When a freestanding sheet of SnBiSbTe4 [P2/m] (2 monolayers) is calculated with rVV10, the harmonic mean of the directional hole effective masses is 0.812 m0. When a freestanding sheet of SnZnSSe [P3m1] (2 monolayers) is calculated with GLLB-SC, the harmonic mean of the directional hole effective masses is 2.266 m0. When Rb2Cu2Mn2TeS3 [C2] is calculated with r²SCAN (remark: not the ground state; doubtful), the harmonic mean of the directional hole effective masses is 0.687 m0. When Al2Si2O7 [C2/m] is calculated with PBEsol, the harmonic mean of the directional hole effective masses is 1.969 m0, the G_VRH is 79.65 GPa, the Young's modulus (Voigt–Reuss–Hill average) is 210.9 GPa, the Poisson's ratio (Voigt–Reuss–Hill average) is 0.324 and the speed of sound (longitudinal, polycrystalline) is 9.448 km s⁻¹. When BeZnTe2 [Pmn21] is calculated with PBEsol, the harmonic mean of the directional hole effective masses is 0.283 m0, the G_VRH is 30.89 GPa, the Young's modulus (Voigt–Reuss–Hill average) is 78.04 GPa, the Poisson's ratio (Voigt–Reuss–Hill average) is 0.263, the speed of sound (longitudinal, polycrystalline) is 4.180 km s⁻¹ and the transverse wave speed c_T in a polycrystalline solid is 2.370 km s⁻¹. We ran PBEsol on ZrPbO4 [I41/a] and found that its harmonic mean of the directional hole effective masses is 2.763 m0, its G_VRH is 38.66 GPa, its Young's modulus (Voigt–Reuss–Hill average) is 107.8 GPa, its c11 is 341.5 GPa and its c12 is 118.8 GPa. When Cd2Hg4Zn6Te9Se3 [Fmm2] is calculated with r²SCAN, the harmonic mean of the directional hole effective masses is 0.145 m0 and the excess enthalpy over a mechanical mixture of Pmm2 CdHg2Zn3Se6 and Pmm2 CdHg2Zn3Te6 is 3.347 meV/atom. We ran PBEsol+U on Zn3As2O8 [P-1] and found that its harmonic mean of the directional hole effective masses is 1.985 m0, its G_VRH is 31.69 GPa, its Young's modulus (Voigt–Reuss–Hill average) is 83.53 GPa, its highest Γ-point phonon frequency of the simulation cell is 832.5 1/cm, its Poisson's ratio (Voigt–Reuss–Hill average) is 0.318 and its speed of sound (longitudinal, polycrystalline) is 4.892 km s⁻¹. We ran r²SCAN on SrCaAg4Ge2S8 [P222] and found that its harmonic mean of the directional hole effective masses is 0.419 m0, its median optical transition energy is 5.763 eV and its excess enthalpy over a mechanical mixture of I222 SrAg2GeS4 and I222 CaAg2GeS4 is 2.590 meV/atom. When TlGeF2Br [P21/m] is calculated with r2SCAN+rVV10, the harmonic mean of the directional hole effective masses is 0.812 m0. We ran r²SCAN on In3Al2P3Sb2 [Imm2] and found that its harmonic mean of the directional hole effective masses is 0.203 m0. When Al5P3Sb2 [Imm2] is calculated with AK13, the harmonic mean of the directional hole effective masses is 0.368 m0. When Sr4SeSI4 [C2/m] is calculated with PBEsol+D3, the harmonic mean of the directional hole effective masses is 0.711 m0. We ran PBEsol on LuTaN2O [Fmmm] and found that its harmonic mean of the directional hole effective masses is 0.289 m0 and its median optical transition energy is 4.349 eV. We ran r2SCAN+rVV10 on Tl2SnF2Br2Cl2 [C2/m] and found that its harmonic mean of the directional hole effective masses is 0.731 m0 and its excess enthalpy over a mechanical mixture of C2/m Tl2SnF2Cl4 and C2/m Tl2SnF2Br4 is -1.792 meV/atom. We ran rev-vdW-DF2 on InGa2S2Se [Cm] and found that its harmonic mean of the directional hole effective masses is 0.612 m0. We ran PBEsol on K4Pt2TeSe3 [Cm] (remark: doubtful) and found that its harmonic mean of the directional hole effective masses is 1.549 m0. We ran r²SCAN on Sr2BiSbV2O10 [P1] and found that its harmonic mean of the directional hole effective masses is 1.781 m0 and its excess enthalpy over a mechanical mixture of P-1 SrBiVO5 and P-1 SrSbVO5 is -3.238 meV/atom. We ran PBEsol on Pb6STe2Se3 [C2/m] (remark: doubtful) and found that its harmonic mean of the directional hole effective masses is 0.105 m0. When Sn2SiGeS4Se4 [P1] is calculated with rev-vdW-DF2 (remark: doubtful: the gap is so narrow that the bands may be inverted), the harmonic mean of the directional hole effective masses is 0.558 m0. When La2YIn3SeS5 [Cm] is calculated with PBEsol, the harmonic mean of the directional hole effective masses is 0.322 m0 and the excess enthalpy over a mechanical mixture of C2/m La2YIn3S6 and C2/m La2YIn3Se6 is -1.499 meV/atom. We ran rVV10 on a sheet of LiCrBr4 [P2/m] (1 layer) and found that its harmonic mean of the directional hole effective masses is 0.958 m0 and its highest spin moment of any atom is 2.871 μ_B. We ran HSE06 on CuAlSeTe [Cc] and found that its harmonic mean of the directional hole effective masses is 0.348 m0. We ran HSE06 on a freestanding sheet of Ge3S2I2 [C2/m] (2 monolayers) (remark: doubtful) and found that its harmonic mean of the directional hole effective masses is 0.151 m0.